Simulation summary

Ta$_2$C (space group P$\bar{3}$m1), Sb solute, chemical-potential range limited by precipitation of the pure elements or by vacancies forming spontaneously, without other compounds as competing phases by RPBE on r2SCAN geometries (remark: the same calculation in r2SCAN missed its lab check) -> activation energy for Ta-vacancy-mediated diffusion at equilibrium under Ta-rich conditions, referenced to the most stable site 8.11 eV, C-rich equilibrium activation enthalpy of diffusion via V_Ta, with its most stable site as the zero of energy 7.12 eV
TaC (space group Fm$\bar{3}$m), Ca solute, chemical-potential range limited by precipitation of the pure elements or by vacancies forming spontaneously, without other compounds as competing phases by optB86b-vdW on r2SCAN geometries (remark: the same calculation in r2SCAN missed its lab check; this route is in doubt) -> activation energy for Ta-vacancy-mediated diffusion at equilibrium under Ta-rich conditions, referenced to the most stable site 8.73 eV, C-rich equilibrium activation enthalpy of diffusion via V_Ta, with its most stable site as the zero of energy 8.13 eV